First-principles data

crystal; space group; method; ΔHf [eV atom⁻¹]
GaMnSn2V; Cmce; DFT-PBE; -0.05
AsCa2H3O6; P-62m; DFT-PBEsol; -1.69